Calculated properties

copper molybdate-III (space group No. 2), (100) surface, thickness t = 9.3 Å; DFT-PBEsol (remark: not the ground state); WF 4.79 eV
tetragonal In2ZnLaMg (space group No. 119), (100) surface, thickness t = 9.0 Å; DFT-r2SCAN; surface energy σ 1.01 J/m2
NiBi2F8, neutral F vacancy (next to 1 Ni) in a sheet, 33-atom cell; BEEF-vdW (remark: doubtful); conduction band minimum below the vacuum level 5.78 eV
trigonal Ga2Mo3VC2 (space group No. 156), neutral C antisite on the Ga site (C_Ga) (next to 6 Ga and 6 Mo), 32-atom cell, chemical potentials of the pure elements; DFT-r2SCAN; formation enthalpy 3.34 eV
monoclinic BiSc4Te2Se (space group No. 10); SCAN+rVV10; density of states N(E) averaged over approximately EF ± 0.4 eV 0.563 states/eV per atom
trigonal Zn2MgSSe2 (space group No. 156), (11-20) surface, thickness t = 6.0 Å; AM05 (remark: doubtful: it includes the strain energy of another functional's geometry); surface energy σ 0.48 J/m2
rhombohedral Pb2IrNaO6 (space group No. 146), neutral Pb antisite on the Na site (Pb_Na), calculated in a cell of 40 atoms; DFT (LDA); density of states N(E) averaged over approximately EF ± 0.4 eV 0.366 states/eV per atom
tetragonal Pd5V4 (space group No. 139); MACE-MPA-0 (machine-learned potential); incompressibility 158 GPa